Computed values

Compound & Case & Theory & Remark & Net s spin on the atom (in its PAW sphere) [electrons] & Net p spin on the atom (in its PAW sphere) [electrons] & Net d spin on the atom (in its PAW sphere) [electrons] \\
\hline
amorphous InGaZnO4 (cooled at 3 K/ps) & Ga atom (neighbours O at 1.79, 1.80 and 1.87 Å; nearest metal Zn at 2.87 Å; 1.6 Å from the defect) with the most spin in its sphere at an O vacancy (charge +1; the missing O was bonded to 2 In, 1 Ga and 1 Zn; nearest metals Ga at 1.6 Å, Zn at 2.0 Å, In at 2.1 Å, In at 2.5 Å and Zn at 3.3 Å) & LAK on r²SCAN geometries & a learned potential made the glass; this form is never the stable one in HSE06 & 0.031 & 0.072 & 0.014 \\